Simulation summary

| compound | case | functional | remark | ¹¹⁵In isotropic hyperfine coupling constant [MHz] | principal value of A(¹¹⁵In) with the smallest magnitude [MHz] | principal value of A(¹¹⁵In) with the second-largest magnitude [MHz] | ¹¹⁵In hyperfine coupling tensor principal component (largest in magnitude) [MHz] |
|---|---|---|---|---|---|---|---|
| amorphous InGaZnO₄ with a low mass density of 4.75 g cm⁻³ | In atom (neighbours O at 2.04, 2.13, 2.18, 2.29 and 2.34 Å; H at 1.97 Å; nearest metal Ga at 3.04 Å; 1.97 Å from the defect) at an O vacancy holding one H (charge 0; as H on metal; the missing O was bonded to 2 In and 1 Zn; nearest metals Zn at 1.7 Å, In at 2.3 Å, In at 2.4 Å, Ga at 3.2 Å and Ga at 3.7 Å) | r²SCAN | not checked against measurements; a learned potential made the glass; this method's Ga and In couplings were 30 to 70% too small in two measured radicals; the isotropic part lacks core polarization; this form is never the stable one in HSE06 | 303 | 287 | 289 | 332 |